DFT results

compound; space group; functional; reflectance at a wavelength of 450 nm [%]; reflectance at a wavelength of 550 nm [%]; reflectance at a wavelength of 633 nm [%]; reflectance at a wavelength of 650 nm [%]
YCoAl11; C2/m, no. 12; DFT (r2SCAN); 70; 70; 72; 72
Sc6SnAs3P2; C2/m, no. 12; DFT (r2SCAN); 41; 42; 41; 41
SrRh2Bi2; P21/m, no. 11; DFT (r2SCAN); 36; 50; 54; 55
RuAlSi; P-1, no. 2; DFT (r2SCAN); 47; 45; 44; 44
Ca2AgAu4Ge3; P-4m2, no. 115; DFT (r2SCAN); 48; 57; 56; 56
La2PdGa12; P4/nbm, no. 125; DFT (r2SCAN); 60; 58; 57; 57
NiZn2Si2; C2/m, no. 12; DFT (r2SCAN); 60; 60; 56; 56
CrMnFeAs; F-43m, no. 216; DFT (r2SCAN); 52; 51; 56; 56